First-principles data

Formula  Symmetry  Case  Method  Remark  Result
low-density amorphous InGaZnO4 (4.75 g/cm³)  -  O atom (neighbours Ga at 1.91 Å (which has 4 O), Zn at 2.07 Å (4 O), Zn at 2.09 Å (4 O), Zn at 2.12 Å (4 O)), pristine, quenched model 1, 1 eV broadening, energies calibrated against the measured ZnO peak  r2SCAN with a full core hole  such values missed their lab check; a learned potential made the glass  oxygen K-edge photoabsorption onset (defined by σ reaching 0.25 Mb) 532.04 eV; spectral centroid Ec of the oxygen K-edge absorption in the range 528 to 548 eV 538.22 eV; O K-edge XAS peak position (1st of 3 peaks) 534.1 eV; energy of the 2nd of 3 maxima in the oxygen K-edge X-ray absorption spectrum 537.2 eV; energy position of peak 3 of 3 in the O K-edge absorption spectrum 539.1 eV
tetragonal CuAl2 (copper dialuminide)  No. 140  (310) facet, outer planes as cut: Al/Al/Al/Al at depths of 0.0/0.1/1.3/1.4 Å, axes: 6.0 × 6.0 × 4.9 Å  r2SCAN+rVV10//rev-vdW-DF2  not checked against measurements  vacuum work function 4.02 eV
a-HfO2 with an OH site density of 6.7 sites/nm²  -  reaction O-H* + HfCp(NMe2)3 → O-Hf(C5H5)(NMe2)2* + HNMe2 (HfCp(NMe2)3 = (cyclopentadienyl)tris(dimethylamido)hafnium) at a full inhibitor layer of HCOOH (bound by HCOOH + OH* → CHO2* + H2O; 6.7 per nm²), less one molecule per cell,, simulation cell cross-section 1.19 nm²  optB88-vdW//r2SCAN+rVV10  not checked against measurements; a surface atom is drawn up, over an unknown barrier; one patch of a glass that a learned potential made; other bonds change too  reaction energy from the separated reactants to the adsorbed products -1.10 eV; ΔEr for non-interacting reactants going to non-interacting products -0.68 eV
O2 as a molecular interstitial in an amorphous oxide with cation composition In:Zn = 1:2  -  at a site beside a void where it rests at charge -1 as a superoxide ion, with O bonded to Zn at 2.08 Å, Zn at 2.15 Å, Zn at 2.49 Å, and O bonded to In at 2.22 Å, In at 2.47 Å  r2SCAN  a learned potential made the glass; not checked against measurements, and a related check on crystals missed; one site in one model; includes a lasting rearrangement of the glass  E_CBM - E(−/2−) 0.23 eV
Sb-doped wurtzite GaN with Sb on 16.7% of cation sites  -  fully relaxed, single Ga40Sb8N48 SQS, single domain  PBEsol  the same calculation in r2SCAN+rVV10 missed its lab check; the gap is narrow, which makes responses unsure  piezoelectric strain coefficient d33 0.5 pm/V; piezoelectric strain coefficient d31 -0.2 pm/V; piezoelectric strain coefficient d15 -3.5 pm/V; d33,f (clamped film, along c) 0.33 pm/V
second transition state in the aqueous cleavage of the Si-Si bond of SiH(NH2)2-SiH3 (a cluster model of silicon-rich nitride) by HF2⁻  -  3 further explicit waters, etchant at 1 mol/L, associative path; at this point: Si-F forms  ωB97M-V/SMD//B3LYP-D4  -  Si-Si WBO (bond to leaving group) 0.91; partial charge on the central Si from IAO population analysis 1.17 e; partial charge on the leaving silicon from intrinsic atomic orbital analysis 0.32 e; Wiberg index of the developing Si···F bond 0.16
amorphous In-Ga-Zn oxide (In:Ga:Zn = 5:1:3)  -  H atom (neighbours Zn at 1.66 Å (which has 4 O), Ga at 1.70 Å (4 O); nearest O at 2.38 and 2.48 Å) at interstitial H (charge -1; as H on metal; nearest metals Zn at 1.7 Å, Ga at 1.7 Å, Zn at 2.8 Å, Zn at 2.9 Å and Ga at 3.1 Å)  r2SCAN  such values missed their lab check, which had only other elements; a learned potential made the glass; usually not the lowest form at this charge; includes a lasting rearrangement of the glass  ²H quadrupole coupling C_Q (eQV_zz/h) 0.071 MHz; η (EFG) 0.33
amorphous Si2N2O surface model with NH2, OH and NH groups at respective areal densities of 1.7, 3.4 and 3.4 nm⁻²  -  reaction O-H* + SiH4 → O-SiH3* + H2, 1.18 nm² periodic slab, gas held at 10 Pa  transition-state theory on HSE06-D3(BJ)//r2SCAN+rVV10  r2SCAN+rVV10 missed its lab check on sticking probabilities; its edge-sharing tetrahedra may be unusually reactive; one patch of a glass that a learned potential made; the slab has a lower form  Arrhenius activation energy referenced to the adsorbed state at 250 °C 1.26 eV; log10[k(250 °C)/s⁻¹] for the adsorbed precursor state reacting -0.6; log10 of the rate constant of the reverse reaction in s⁻¹ at 250 °C -7.0; log10 of the reaction probability per surface collision at 250 °C -12.7